Simulation summary

Within DFT-HSE06, Al₃CoRu₂ (space group P4/mmm, tetragonal) is found to have a density of states within about 0.2 eV of the Fermi level of 0.363 states/eV per atom, a shear modulus (Hill average) of 130.8 GPa, a Young's modulus (Hill average) of 325.6 GPa, an elastic constant C11 of 382.0 GPa, an elastic constant C12 of 108.9 GPa and an elastic constant C13 of 137.4 GPa.
Within DFT-PBEsol, Al₃InSe₄ (space group Pm-3m, cubic) (+0.8% [110] uniaxial strain) is found to have a lowest optical phonon at the zone centre (negative if imaginary) of 55.93 cm⁻¹.
Within DFT-HSE06, BaCd₂O₅Sr₂ (space group C2/m, monoclinic) is found to have an electron effective mass of 0.32 m_e.
Cl₂Se₂Zr (space group C2/m, monoclinic) was studied in DFT-r2SCAN (remark: doubtful: it includes the strain energy of another functional's geometry), where its formation energy equals -1.54 eV/atom.
MgZn₃ (space group P6₃/mmc, hexagonal) (fixed Zn₃Al cell) was studied in DFT-HSE06, where its calculated band gap equals 0.00 eV.
Within DFT-HSE06, Ca₂Co₃Cu (space group R-3m, rhombohedral) is found to have a volume of 17.8 Å³/atom.
Within WC, Ge₂Pt (space group Pnnm, orthorhombic) is found to have a density of states within about 0.2 eV of the Fermi level of 0.365 states/eV per atom.
AsGeLa₂Pd₂ (space group P-6m2, hexagonal) was studied in DFT-PBEsol, where its elastic constant C33 equals 105.4 GPa, its elastic constant C44 equals 37.06 GPa, its Poisson's ratio (Hill average) equals 0.340, its longitudinal speed of sound in a polycrystal equals 4.241 km/s, its transverse speed of sound in a polycrystal equals 2.091 km/s and its elastic Debye temperature equals 249.4 K.